Simulation summary

Formula & Space group & Functional & Result \\
\hline
F₈In₂Si & C2/m & r²SCAN+rVV10 & nearest neighbours (Si–F) 1.68 Å; nearest neighbours (In–F) 2.03 Å \\
PdCrF6 & R-3 & r²SCAN+U & mean Bader basin volume (Pd) 12.2 Å³; mean Bader basin volume (Cr) 7.3 Å³; mean Bader basin volume (F) 12.7 Å³ \\